Computed values

With PET-OMAD-S (machine-learned potential), we obtain for trigonal CdZnO2 (space group P3m1, no. 156) ((0001)-plane biaxial strain: -1.5%) (remark: without LO-TO splitting) a highest-frequency Γ mode without LO–TO splitting of 541 1/cm.

With PBE, we obtain for Ni2AsSb (space group P-6m2) (+1.5% uniaxial strain along [11-20]) a V/N of 16.5 Å3/atom.